compound  system  method  remark  infrared intensity (per cell, field normal to the surface) [km/mol]
hydroxylated (101) face of α-cristobalite SiO2 with 4.9 OH nm⁻² present as single silanols  band of the wag of CH2 bonded to two C (mixed with the twist of CH2 bonded to two C; 4 modes per cell) at the reacting site after the step O-H* + Ir(EtCp)(cod) → O-Ir(cod)* + EtCpH (cod = 1,5-cyclooctadiene), simulation cell of 1.6 nm²  DFT (PBEsol)  not checked against measurements; another conformer than in r2SCAN+rVV10; the product may have lower forms  0.3